Calculated properties

[binary-encounter-Bethe (BEB) theory on G0W0 levels//ωB97X-D3(BJ)] gaseous GaCl3(OMe2), name: trichloro(dimethyl ether)gallium (remark: not checked against measurements): electron-impact total ionization cross section (TICS) at 12 eV = 0.264 Å², electron-impact total ionization cross section (TICS) at 15 eV = 2.60 Å², electron-impact total ionization cross section (TICS) at 20 eV = 7.14 Å², electron-impact total ionization cross section (TICS) at 30 eV = 13.6 Å², electron-impact total ionization cross section (TICS) at 50 eV = 18.9 Å², electron-impact total ionization cross section (TICS) at 70 eV = 20.0 Å²
[binary-encounter-Bethe (BEB) theory on G0W0 levels//ωB97X-D3(BJ)] gaseous CoHF2, name: difluorohydridocobalt (remark: not checked against measurements): electron-impact total ionization cross section (TICS) at 12 eV = 0.00712 Å², electron-impact total ionization cross section (TICS) at 15 eV = 0.186 Å², electron-impact total ionization cross section (TICS) at 20 eV = 1.28 Å², electron-impact total ionization cross section (TICS) at 30 eV = 3.07 Å², electron-impact total ionization cross section (TICS) at 50 eV = 4.95 Å², electron-impact total ionization cross section (TICS) at 70 eV = 5.77 Å²
[binary-encounter-Bethe (BEB) theory on G0W0 levels//ωB97X-D3(BJ)] gaseous Pb(OH)2, name: dihydroxolead (remark: not checked against measurements; too low, as an outer core shell is left out): electron-impact total ionization cross section (TICS) at 12 eV = 0.442 Å², electron-impact total ionization cross section (TICS) at 15 eV = 1.51 Å², electron-impact total ionization cross section (TICS) at 20 eV = 3.35 Å², electron-impact total ionization cross section (TICS) at 30 eV = 5.82 Å², electron-impact total ionization cross section (TICS) at 50 eV = 7.88 Å², electron-impact total ionization cross section (TICS) at 70 eV = 8.37 Å²
[binary-encounter-Bethe (BEB) theory on Hartree-Fock orbitals with an ωB97M-V threshold] gaseous TiCl3(OiPr), name: trichloro(isopropoxo)titanium (remark: not checked against measurements): electron-impact total ionization cross section (TICS) at 12 eV = 0.194 Å², electron-impact total ionization cross section (TICS) at 15 eV = 1.72 Å²
[binary-encounter-Bethe (BEB) theory on Hartree-Fock orbitals with an ωB97M-V threshold] gaseous TiCl3(OtBu), name: (tert-butoxo)trichlorotitanium (remark: not checked against measurements): electron-impact total ionization cross section (TICS) at 12 eV = 0.222 Å², electron-impact total ionization cross section (TICS) at 15 eV = 1.86 Å²
[binary-encounter-Bethe (BEB) theory on G0W0 levels//ωB97X-D3(BJ)] gaseous ZrCl4(OH2), name: aquatetrachlorozirconium (remark: not checked against measurements): electron-impact total ionization cross section (TICS) at 12 eV = 0.136 Å², electron-impact total ionization cross section (TICS) at 15 eV = 2.90 Å², electron-impact total ionization cross section (TICS) at 20 eV = 7.88 Å², electron-impact total ionization cross section (TICS) at 30 eV = 14.3 Å², electron-impact total ionization cross section (TICS) at 50 eV = 19.4 Å², electron-impact total ionization cross section (TICS) at 70 eV = 20.3 Å²
[binary-encounter-Bethe (BEB) theory on G0W0 levels//ωB97X-D3(BJ)] gaseous HOBr, name: hypobromous acid (remark: not checked against measurements): electron-impact total ionization cross section (TICS) at 12 eV = 0.217 Å², electron-impact total ionization cross section (TICS) at 15 eV = 0.914 Å², electron-impact total ionization cross section (TICS) at 20 eV = 2.26 Å², electron-impact total ionization cross section (TICS) at 30 eV = 4.12 Å², electron-impact total ionization cross section (TICS) at 50 eV = 5.68 Å², electron-impact total ionization cross section (TICS) at 70 eV = 6.03 Å²
[binary-encounter-Bethe (BEB) theory on Hartree-Fock orbitals with an ωB97M-V threshold] gaseous Zn(OAc)2, name: bis(acetato)zinc (remark: not checked against measurements): electron-impact total ionization cross section (TICS) at 12 eV = 0.158 Å², electron-impact total ionization cross section (TICS) at 15 eV = 0.922 Å², electron-impact total ionization cross section (TICS) at 20 eV = 3.51 Å²
[binary-encounter-Bethe (BEB) theory on Hartree-Fock orbitals with an ωB97M-V threshold] gaseous Ti(CF3)4, name: tetrakis(trifluoromethyl)titanium (remark: not checked against measurements; its ionization threshold is unsure): electron-impact total ionization cross section (TICS) at 12 eV = 0.0213 Å², electron-impact total ionization cross section (TICS) at 15 eV = 0.297 Å², electron-impact total ionization cross section (TICS) at 20 eV = 1.31 Å², electron-impact total ionization cross section (TICS) at 30 eV = 6.31 Å², electron-impact total ionization cross section (TICS) at 50 eV = 13.1 Å², electron-impact total ionization cross section (TICS) at 70 eV = 16.4 Å²
[binary-encounter-Bethe (BEB) theory on G0W0 levels//ωB97X-D3(BJ)] gaseous FeBr2(CO), name: dibromo(carbonyl)iron (remark: not checked against measurements): electron-impact total ionization cross section (TICS) at 12 eV = 0.854 Å², electron-impact total ionization cross section (TICS) at 15 eV = 3.00 Å², electron-impact total ionization cross section (TICS) at 20 eV = 6.10 Å², electron-impact total ionization cross section (TICS) at 30 eV = 10.4 Å², electron-impact total ionization cross section (TICS) at 50 eV = 13.8 Å², electron-impact total ionization cross section (TICS) at 70 eV = 14.5 Å²
[binary-encounter-Bethe (BEB) theory on G0W0 levels//ωB97X-D3(BJ)] gaseous SiHCl2I, name: dichloroiodosilane (remark: not checked against measurements): electron-impact total ionization cross section (TICS) at 12 eV = 0.608 Å², electron-impact total ionization cross section (TICS) at 15 eV = 2.76 Å², electron-impact total ionization cross section (TICS) at 20 eV = 6.69 Å², electron-impact total ionization cross section (TICS) at 30 eV = 11.6 Å², electron-impact total ionization cross section (TICS) at 50 eV = 14.9 Å², electron-impact total ionization cross section (TICS) at 70 eV = 15.2 Å²